Computed values

Q: What does TASK give for a-La$_{2}$O$_{3}$/a-SiO$_{2}$ interface with a nearby oxygen vacancy (a-La$_{2}$O$_{3}$ side, 3.1 Å from interface 1, site with 4 La nearest neighbors) (remark: one site in one model; not converged with the cell's size; a charge may be bound only by the small cell; the same calculation in HSE06 missed its lab check)?
A: The effective U for charge state -1 is 0.69 eV.

Task: estimate the hybrid DFT (HSE06) result for Ti on Hf's site near the interface of monoclinic HfO2(001) on amorphous SiO2 (0.8 Å from interface 2 on the m-HfO$_{2}$ side, 7-fold O-coordinated site) (remark: one site in one model; a lower electronic state wasn't relaxed; this method missed its lab check).
Answer: effective U for charge state -1 1.82 eV

Q: What does hybrid DFT (HSE06) give for an interstitial O2 molecule in amorphous InGaZnO4 of low density (4.75 g/cm³) (at a site beside a void where it rests at charge 0 as a triplet O2 molecule, with O bonded to Zn at 2.42 Å, and O bonded to no metal) (remark: a learned potential made the glass; not checked against measurements, and a related check on crystals missed; one site in one model)?
A: The effective electron correlation energy (U) is 0.16 eV.

Task: estimate the HSE06+D3(BJ) result for O_i near the a-HfO$_{2}$/1L-WS$_{2}$ interface (0.1 Å into the monolayer WS2 from interface 1, bonded to 1 S at charge 0, bonded to 1 H + 1 Hf at charge -2) (remark: one site in one model; the defect moves or rebonds away from this site; this method missed its lab check).
Answer: effective U for charge state -1 -1.78 eV